Simulation summary

At the r2SCAN-D4//ωB97X-D3(BJ) level, the gas-phase dissociative electron attachment e⁻ + SnF(dmamp) → Sn(dmamp)⁻ (rearranged) + F (dmamp: 1-dimethylamino-2-methyl-2-propoxo) (remark: not checked against measurements) shows a thermochemical onset at 0 K of 4.94 eV.
According to LAK on r2SCAN geometries, an O atom (bonded to 2 Ga and 2 Zn; 2.83 Å from the defect) at interstitial H (charge -1; as H on metal; nearest metals Ga at 1.6 Å, Zn at 1.9 Å, Ga at 2.5 Å, Zn at 3.2 Å and Zn at 3.5 Å) in amorphous 1:3:6 indium-gallium-zinc oxide (remark: such values missed their lab check; a learned potential made the glass; usually not the lowest form at this charge; the sign means little, as η is near 1) has a ¹⁷O quadrupole coupling constant (C_Q) of 2.54 MHz.
According to r2SCAN+rVV10, one N2 molecule in amorphous SiO2 of ordinary density, built by bond switching (at one cell's bottleneck, in a ring of 7 Si and 7 O atoms, centred 2.38 Å from the nearest atom of the undisturbed glass, closest contact N to O 2.53 Å) (remark: the glass is a bond-switching model) has a site-to-site jump distance across the barrier of 4.1 angstrom, a maximum host-atom displacement between the endpoints of the migration step of 0.3 angstrom, a hopping barrier for that one jump from its shallower minimum, using coarser settings of 0.36 eV and an E$_{TS}$ − E(deeper site) for that single hop at coarser settings of 0.45 eV.
At the HSE06 + Boltzmann transport with a constant mean free path level, Ni3CdN [Pm-3m] (r2SCAN structure) (remark: the same calculation in r2SCAN missed its lab check; the mean Hall coefficient's sign depends on the scattering that is assumed) shows an apparent carrier density 1/(e·abs(⟨R$_H$⟩)) at 295 K of 5.15 ×10²² cm⁻³ and a Hall mobility at 295 K divided by the mean free path in nm of 0.958 cm2/V·s.
At the optB88-vdW//rev-vdW-DF2 level, the reaction Ru(acac)2(CO)* → Ru(acac)2* + CO* on Al-terminated RuAl(100) (acac: acetylacetonate) (remark: the same calculation in rev-vdW-DF2 missed its lab check; the saddle has no imaginary mode on a rigid slab) shows an E$_a$ from the adsorbed reactant of 1.55 eV.
At the PBE0-D3(BJ)/SMD//B3LYP-D4 level, the aqueous cleavage of the Si-O bond of Si(OSi(OH)3)2(OH)-OSi(OH)3 (a cluster model of SiO2) by acid hydrolysis with H3O⁺ (3 further explicit waters, etchant at 1 mol/L, associative path) (remark: this method missed its lab check; in ωB97M-V/SMD it lies below a neighboring minimum, so is no barrier from that side; probably too high, as the hydronium must stay beside the bond) shows a Gibbs free energy change from the isolated reactants to the second transition state (hydrogen transfer) at 25 °C of 91.4 kJ/mol.
At the r2SCAN meta-GGA level, a complex of a P dopant on a Si site and a C dopant on a Si site in beta-Si$_3$N$_4$ (charge -3, C1 symmetry, atom: the defect's C, with 2 N, 1 P and 1 Si as neighbours) (remark: the defect has a further local mode, which wasn't calculated; further local modes may be missing) shows a largest wavenumber from the one-atom partial Hessian (rest of the lattice frozen) of 866 cm⁻¹, a ν̃_E (intermediate-stiffness axis, all other atoms fixed) of 780 cm⁻¹ and a lowest vibrational wavenumber from the single-atom partial Hessian (all other atoms frozen) of 684 cm⁻¹.
At the r2SCAN+rVV10 level, the etch step (*Si)3Si(CH3) + HF(g) + H2O(g) → (*Si)2SiF(CH3) + *SiH + H2O(g) (HF breaking the Si-Si back bond, with H2O as the proton's relay) on Si(111), with one CH3 on each top Si atom (1.15 nm² cell) shows a vibrational zero-point correction to ΔE‡ with respect to the pre-reaction adsorption complex of -0.07 eV, a zero-point vibrational energy (ZPVE) contribution to the transition state energy relative to isolated reactants of 0.06 eV, a ZPVE correction to ΔE$_{coads}$ of the two molecules in the pre-reaction state of 0.14 eV and a zero-point contribution to ΔE$_{rxn}$ from separated reactants to separated products of 0.05 eV.
At the HSE06 on r2SCAN geometries level, an In atom (bonded to 5 O; 3.05 Å from the defect) at interstitial H (charge -1; as H on metal; nearest metals Zn at 1.7 Å, In at 1.9 Å, Zn at 2.4 Å, In at 3.1 Å and Ga at 3.5 Å) in amorphous InGaZnO$_4$ (remark: such values missed their lab check, which had only other elements; a learned potential made the glass; usually not the lowest form at this charge) shows a ¹¹⁵In quadrupole coupling C_Q (eQV_zz/h) of -353 MHz.
According to RPBE//r2SCAN+rVV10, the reaction CoCl2(CO)* → CoCl2(CO)(g) at the added Co atom (originally bonded to 3 Co) on Co(0001) with an adatom (1.31 nm² cell) (remark: not checked against measurements; a state may be metastable; another spin state is close in energy) has a desorption energy of the etching product of 1.95 eV.
At the ωB97M-V//ωB97X-D3(BJ) level, gaseous P(NMe2) (name: (dimethylamido)phosphorus) shows a ground state multiplicity M of 1.
At the r2SCAN meta-GGA level, cleavage along a (111) plane doped with Co at Al sites in Al [Fm$\bar{3}$m] (3.63 Co atoms/nm² (1 per 4 primitive surface cells), charge-neutral supercell, cleaved between atomic layers 2.30 Å apart) shows a largest magnetic moment on any atom after rigid separation by 0.25 Å of 1.11 μ_B, a largest magnetic moment on any atom after rigid separation by 0.45 Å of 1.32 μ_B, a largest magnetic moment on any atom after rigid separation by 0.51 Å of 1.36 μ_B, a largest magnetic moment on any atom after rigid separation by 0.65 Å of 1.42 μ_B, a largest magnetic moment on any atom after rigid separation by 0.9 Å of 1.47 μ_B and a largest magnetic moment on any atom after rigid separation by 1.4 Å of 1.49 μ_B.